Computed values

Calculations on the Zr-Os-Cu compound Zr3OsCu in #63 with r2SCAN yield an electron count per formula unit in the interstitial region of 0.16. With HSE06, we obtain for LiEuAs2O7 in #1 a theoretical minimum vertical gap between the valence and conduction bands of 3.88 eV. With r2SCAN, we obtain for titanium rhodium germanide (Ti5Rh6Ge) in #10 an electronic density of states at the Fermi level N(E_F) of 0.35 per eV per atom. Calculations on FeF2·2H2O in #12 with r²SCAN+U+rVV10 yield a net magnetization of 0.00 Bohr magnetons per atom. Calculations on sodium scandium uranium telluride (Na4Sc3UTe8) in #166 with r²SCAN+rVV10 yield an effective mass of electrons of 0.67 m_e. Calculations on magnesium manganese oxide (Mg2Mn3O8) in #186 with r²SCAN+U yield a theoretical electronic band gap of 1.81 eV. Calculations on ordered Ga0.875Al0.125Sb in #216 with r²SCAN+rVV10 yield a number of electrons in occupied 5p states per Sb atom of 3.4 and a DOS-weighted average of E − E_VBM over occupied Sb 5p states of -2.99 eV. Calculations on manganese titanium oxide (Mn3TiO8) in #166 with HSE06 yield a size of the largest magnetic moment inside any manganese atomic sphere of 2.69 Bohr magnetons. Calculations on the Y-Ga-Bi compound YGa2Bi in #123 with r2SCAN yield a spectral width of the indefinite-permittivity range of 0.00 eV and a mean imaginary part of the interband dielectric function from 800 to 2500 nm of 70. With r²SCAN+rVV10, we obtain for rubidium potassium calcium iodide (RbK2CaI5) in #71 a theoretical E_g^dir (with SOC) of 3.66 eV. Calculations on magnesium chromium oxide (Mg2Cr3O8) in #186 with r²SCAN+U yield a net magnetization of 0.46 Bohr magnetons per atom. Calculations on titanium vanadium oxide (TiV3O9) in #9 with r²SCAN+U yield a modulus of rigidity (G) of 29.0 GPa, an elastic modulus (E) of 70.6 GPa, a Poisson's ratio of 0.22, a calculated density of 2.85 g/cm³, an inverse volume compressibility of 39.8 GPa and an A_U of 0.79. With r²SCAN+rVV10 shifted to the HSE06 gap, we obtain for Na2Sr3CeS6 in C2/m a refractive index for 589 nm light polarised parallel to the b-axis of 2.36, a RI at 589 nm (almost normal to the bc plane) of 2.38 and a refractive index n for 589 nm light polarised at 5° to the c axis of 2.44. Calculations on the Sr-Rh-Zn compound Sr2Rh3Zn in #166 with r2SCAN yield a L* value of 81, an a* value of -2, a color parameter b* of 5 and a chroma C* of 5. Calculations on cobalt palladium germanide (Co2PdGe2) in #127 with r2SCAN yield a L* value of 72, an a* value of 4, a color parameter b* of 4 and a chroma C* of 6. Calculations on the Y-Rh-Pd compound Y4RhPd3 in #25 with r2SCAN yield an ε_2^inter(0.5 eV) of 30, an ε_2^inter(0.75 eV) of 25, an ε_2^inter(1 eV) of 21, an ε_2^inter(1.25 eV) of 22, an ε_2^inter(1.5 eV) of 23 and an ε_2^inter(2 eV) of 16. Calculations on BaCaAsCl in #160 with r²SCAN+rVV10 yield an ab-plane effective electron mass of 0.49 m_e and an effective electron mass in the c direction of 0.48 m_e. Calculations on CsPdI2Br6 in #5 with r²SCAN+rVV10 yield an electron effective mass along a direction 6° from the reciprocal axis c* of 1.1 m_e, an electron effective mass along the b axis of 1.3 m_e and a m_e* (6° from [100]) of 9.3 m_e. Calculations on thallium strontium uranium sulfide (Tl2SrUS4) in #10 with r²SCAN+rVV10 shifted to the HSE06 gap yield a static refractive index n(0) of 2.39, an ion-clamped dielectric constant of 5.72, a n at 589 nm of 2.52, a static electronic birefringence of 0.091, a Δn(589 nm) of 0.120 and a photon energy at which the direct absorption coefficient reaches 1 μm⁻¹ of 2.68 eV. Calculations on copper phosphide (Cu11P3) in #38 with r2SCAN yield a R(450 nm) of 54 %, a R(550 nm) of 55 %, a R(633 nm) of 57 % and a R(650 nm) of 58 %. Calculations on RbCuCoCl4 in P21/m with r²SCAN+U+rVV10 yield a closest Cu–Cl contact distance of 2.22 Å, a closest Co–Cl contact distance of 2.26 Å and a closest Rb–Cl contact distance of 3.20 Å. Calculations on the Sr-Ir-Ga compound Sr4Ir2Ga3 in #12 with r2SCAN yield a closest Ir–Ga contact distance of 2.53 Å and a closest Sr–Ir contact distance of 3.02 Å. Calculations on gold phosphide (Au3P) in #59 with r2SCAN yield a number of electrons in occupied 5d states per Au atom of 9.6, a gold 5d band centre (filled states only, Fermi level at zero) of -4.35 eV, a number of electrons in occupied 3p states per P atom of 3.7 and a phosphorus 3p band centre (filled states only, Fermi level at zero) of -4.28 eV. Calculations on the Y-V-Co compound Y2VCo16 in #160 with r2SCAN yield an E_form of -0.07 eV/atom. With r2SCAN, we obtain for In3O3N in #166 a principal EFG component V_zz at the O site of 5.32 ×10²¹ V/m², a (V_xx − V_yy)/V_zz at the O site of 0.34, a magnitude of the O quadrupole coupling constant of 3.29 MHz, a highest pure quadrupole resonance frequency of oxygen of 0.966 MHz, a principal EFG component V_zz at the N site of 2.83 ×10²¹ V/m² and a (V_xx − V_yy)/V_zz at the N site of 0.00. Calculations on strontium magnesium silver germanide (SrMgAgGe2) in #119 with r2SCAN yield an ω_p of 4.27 eV, a v_F,rms of 8.39 ×10⁵ m/s, a resistivity–mean free path product (ρλ) of 23.1 ×10⁻¹⁶ Ω m², a minimum plasma energy ħω_p of 3.90 eV, a maximum plasma frequency of 4.44 eV and a figure of merit ρλ along the optimal transport axis of 22.2 ×10⁻¹⁶ Ω m². Calculations on the Sc-Mg-Ru-Ga compound Sc4MgRu2Ga in #166 with r2SCAN yield a Sc 3d PDOS at E_F (states/eV/Sc atom) of 0.49, a Ru 4d PDOS at E_F (states/eV/Ru atom) of 0.34, a Ga 4s PDOS at E_F (states/eV/Ga atom) of 0.082 and a Ga 4p PDOS at E_F (states/eV/Ga atom) of 0.32. Calculations on Sc5CS5 in #12 with r2SCAN yield a ρλ along the worst axis of 38.1 ×10⁻¹⁶ Ω m². Calculations on lanthanum gold germanide (LaAu3Ge2) in #12 with r2SCAN yield a number of electrons in occupied 5d states per La atom of 2.1, a lanthanum 5d band centre (filled states only, Fermi level at zero) of -2.91 eV, a number of electrons in occupied 4f states per La atom of 0.2, a lanthanum 4f band centre (filled states only, Fermi level at zero) of -2.08 eV, a number of electrons in occupied 5d states per Au atom of 9.6 and a gold 5d band centre (filled states only, Fermi level at zero) of -5.05 eV. Calculations on C14 Ti2Ni3Si with r2SCAN yield a bulk modulus B of 198 GPa. Calculations on Hf3Zn2Al in P4/mmm with r2SCAN yield a spectral width of the indefinite-permittivity range of 0.00 eV and a mean imaginary part of the interband dielectric function from 800 to 2500 nm of 36. Calculations on calcium hafnium niobium nitride (Ca4HfNb3N8) in #166 with r2SCAN yield an unscreened free-electron (Drude) plasma energy of 4.25 eV, a minimum principal-axis bare plasma energy ħω_p,min of 3.34 eV, a lowest plasmon frequency of 1.65 eV, a transparency bandwidth above the plasmon resonance of 0.00 eV, a solar absorptivity of the opaque material of 58 % and a visible light transmission (VLT) through a 10 nm film of 68 %.